Computed values

rVV10 predicts that SbAt3 (R-3) has a bulk elastic modulus of 17 GPa.
MACE-MPA-0 (machine-learned potential) gives Pb2ZrSnO6 (R3) a bulk elastic modulus of 103 GPa.
PBEsol predicts that InSiO3 (P-31m) has a bulk elastic modulus of 127 GPa.
MACE-MPA-0 (machine-learned potential) gives ZnPdNa2O4 (P2/m) a bulk elastic modulus of 85 GPa.
PBEsol predicts that MoW2Ta2 (R-3m) has a bulk elastic modulus of 268 GPa.
PBEsol predicts that SnMnFe2N (P4/mmm) (remark: doubtful) has a bulk elastic modulus of 187 GPa.
PET-OMat-S (machine-learned potential) gives Cu3Ni2RhCo (P21/m) a bulk elastic modulus of 151 GPa.
PBEsol predicts that Ga2AlInP2Sb2 (P1) has a bulk elastic modulus of 63 GPa.